When trigonal CaZrTeO<sub>6</sub> [P312] is calculated with r²SCAN, the shear modulus is 50 GPa and the Young's modulus is 129 GPa.
We ran Boltzmann equation in r2SCAN on cubic OsSn [P2<sub>1</sub>3] and found that its share of the lattice thermal conductivity that is tunnelling between modes at 300 K by the Boltzmann equation in r2SCAN is 3.53 %, its ratio of the best direction's lattice thermal conductivity to the worst's at 300 K by the Boltzmann equation in r2SCAN is 1.00, its lattice thermal conductivity in its worst direction at 300 K by the Boltzmann equation in r2SCAN is 3.41 W/(m K), its mean width of the phonons, as a share of their frequency, at 300 K by the Boltzmann equation in r2SCAN is 1.46 % and its mean lattice thermal conductivity in r2SCAN at 300 K is 3.41 W/(m K).
When half-Heusler TiPdSn is calculated with r²SCAN, the energy of formation is -0.64 eV per atom.
We ran r2SCAN+rVV10 on tetragonal SrBiMn<sub>2</sub>O<sub>6</sub> (211) [I4mm] and found that its surface energy is 1.36 J/m².